First-principles data

Within SevenNet-l3i5 (machine-learned potential), SnSi4C5 (P3m1) (+3% uniaxial strain along [1-100], other dimensions held) is found to have a strain-induced change in total energy of 11.78 meV per atom and an applied uniaxial stress (σ > 0 for tension) of 10.65 GPa.

ZrCo2Si6 (P-3m1) (+2% biaxial strain parallel to (11-20), zero out-of-plane strain) was studied in PET-OMAD-S (machine-learned potential), where its strain-induced change in total energy equals 12.07 meV per atom and its ⟨σ∥⟩ (tension positive) equals 6.441 GPa.

Ga8P3As5 (P2) (-2.25% uniaxial strain along [100], other dimensions held) was studied in GFN1-xTB (tight binding), where its strain-induced change in total energy equals 4.098 meV per atom and its applied uniaxial stress (σ > 0 for tension) equals -2.545 GPa.

Within PBE, In3Ag7 (P3m1) (+0.8% axial strain in the [0001] direction) (remark: doubtful: the k-mesh, or the interpolation on it, may be too coarse) is found to have a strain-induced change in total energy of 0.277 meV per atom and an applied uniaxial stress (σ > 0 for tension) of 0.468 GPa.

SnSi2O6 (C2) ((010) plane strained biaxially by +2.4%) was studied in PBE, where its strain-induced change in total energy equals 4.189 meV per atom and its ⟨σ∥⟩ (tension positive) equals 2.020 GPa.

A nanosheet of In6Se5S (biaxial in-plane strain ε = +2.4%) was studied in PBEsol, where its strain-induced change in total energy equals 8.300 meV per atom and its average in-plane stress (tensile positive) equals 1.561 N/m.

Si2CGe (P3m1) (+1.5% uniaxial strain along [1-100]) was studied in CHGNet 0.3.0 (machine-learned potential), where its strain-induced change in total energy equals 0.657 meV per atom and its applied uniaxial stress (σ > 0 for tension) equals 0.974 GPa.

Within PET-OMat-S+D3(BJ) (machine-learned potential), PbSi3Ge4 (Amm2) (shear strain of +4.5% between the [001] and [010] directions) is found to have a strain-induced change in total energy of 6.940 meV per atom and a shear stress of 2.080 GPa.

Co2RhRu (Cmmm) ((001) plane strained biaxially by -0.8%) was studied in r²SCAN+rVV10 (remark: doubtful), where its strain-induced change in total energy equals 1.954 meV per atom and its ⟨σ∥⟩ (tension positive) equals -2.933 GPa.

Within PET-OMAD-S (machine-learned potential), MoNb (Cmmm) (shear strain of +0.75% between the [010] and [100] directions) is found to have a strain-induced change in total energy of 0.128 meV per atom and a shear stress of 0.312 GPa.

Within PET-MAD-S 1.6 (machine-learned potential), B3 AlSb ((110) plane strained biaxially by +3%) is found to have a strain-induced change in total energy of 16.73 meV per atom and a ⟨σ∥⟩ (tension positive) of 2.994 GPa.

TaSi5C5Sn (P3) (+3% uniaxial strain along [11-20]) was studied in PET-OMat-S (machine-learned potential), where its strain-induced change in total energy equals 7.957 meV per atom and its applied uniaxial stress (σ > 0 for tension) equals 6.681 GPa.

SnZrGeSi3N8 (R3m) ([0001] axis strained by +2.4%, remaining dimensions unchanged) was studied in PET-OMAD-S (machine-learned potential), where its strain-induced change in total energy equals 7.223 meV per atom and its applied uniaxial stress (σ > 0 for tension) equals 8.653 GPa.

Within MACE-MPA-0 (machine-learned potential), CuGaO2 (R3m) (+1% uniaxial strain along [1-100], other dimensions held) is found to have a strain-induced change in total energy of 0.746 meV per atom and an applied uniaxial stress (σ > 0 for tension) of 1.905 GPa.

A nanosheet of MoSe2 (uniaxial strain of +2.4% in the sheet plane, transverse to the shortest primitive vector) was studied in Stillinger-Weber (force field), where its strain-induced change in total energy equals 5.738 meV per atom and its uniaxial stress (tension positive) equals 2.400 N/m.

Within PET-MAD-S 1.6 (machine-learned potential), Nb4CN3 (Pmm2) (shear strain of +2.25% between the [100] and [001] directions) is found to have a strain-induced change in total energy of 2.898 meV per atom and a shear stress of 3.750 GPa.

Ba2BiTaO6 (R-3) (+0.8% biaxial strain in the (0001) plane) was studied in SevenNet-0+D3(BJ) (machine-learned potential), where its strain-induced change in total energy equals 1.329 meV per atom and its ⟨σ∥⟩ (tension positive) equals 1.673 GPa.

Ga2Th (I41/amd) ((001) plane strained biaxially by -0.8%) was studied in MACE-MPA-0 (machine-learned potential), where its strain-induced change in total energy equals 1.827 meV per atom and its ⟨σ∥⟩ (tension positive) equals -1.659 GPa.

Within SevenNet-l3i5 (machine-learned potential), TiHfPb2O6 (Fm-3m) ((001) plane strained biaxially by +1.5%) is found to have a strain-induced change in total energy of 5.732 meV per atom and a ⟨σ∥⟩ (tension positive) of 4.441 GPa.

WMoO6 (P4cc) (+0.5% biaxial strain in the (001) plane) was studied in PBEsol, where its strain-induced change in total energy equals 0.010 meV per atom and its ⟨σ∥⟩ (tension positive) equals 0.713 GPa.

BiPrTe2Cl2 (P4mm) (+1% axial strain in the [110] direction) was studied in MACE-MPA-0+D3(BJ) (machine-learned potential), where its strain-induced change in total energy equals 0.792 meV per atom and its applied uniaxial stress (σ > 0 for tension) equals 0.898 GPa.

ordered SnSe0.25Te0.75 (P4/mmm) ((001) plane strained biaxially by -4.5%) was studied in PBEsol, where its strain-induced change in total energy equals 64.63 meV per atom and its ⟨σ∥⟩ (tension positive) equals -8.706 GPa.

ordered Ba0.25Sr0.75F2 (R-3m) ((0001) plane strained biaxially by +1%) was studied in PET-MAD-S 1.6+D3(BJ) (machine-learned potential), where its strain-induced change in total energy equals 1.260 meV per atom and its ⟨σ∥⟩ (tension positive) equals 1.181 GPa.

Al2AsP (R3m) (+0.5% biaxial strain in the (11-20) plane) was studied in SevenNet-0+D3(BJ) (machine-learned potential), where its strain-induced change in total energy equals 0.471 meV per atom and its ⟨σ∥⟩ (tension positive) equals 0.704 GPa.